Calculated properties

CCSD(T)//ωB97X-D3(BJ) predicts that the RuClBr₂⁺ + Cl + 2e⁻ channel in electron ionization of gaseous RuCl₂Br₂ (remark: not checked against measurements; some of this molecule's thresholds have a large triples correction; a ground state's spin is unsure) has a thermochemical threshold energy at 0 K of 11.64 eV. B2GP-PLYP-D3(BJ)//ωB97X-D3(BJ) predicts that the gas-phase ion-pair formation e⁻ + Ru(allyl)Cl(CO)3 → Ru(allyl)Cl(CO)2⁻ + CO⁺ + e⁻ (remark: not checked against measurements) has a thermochemical threshold energy at 0 K of 13.61 eV. PBE0-D3(BJ)//ωB97X-D3(BJ) predicts that the F⁻ + GaF(NH₂)⁺ ion-pair channel of gas-phase GaF₂(NH₂) under electron impact (remark: not checked against measurements) has a thermochemical threshold energy at 0 K of 9.90 eV. r2SCAN-D4//ωB97X-D3(BJ) predicts that the gas-phase dissociative electron attachment e⁻ + WBr → W + Br⁻ (remark: not checked against measurements; a ground state's spin is unsure) has a thermochemical threshold energy at 0 K of 0.31 eV.